Computed values

formula; case; functional; remark; standard Gibbs energy change at 25 °C [kJ/mol]
aqueous conversion of [SbCl2(OH)(H2O)] (seesaw, singlet) to [SbCl2(OH)(H2O)2] (square pyramidal, singlet); balanced with H2O(l); ωB97M-V/SMD//B3LYP-D4 with no outer waters; not checked against measurements; 9.2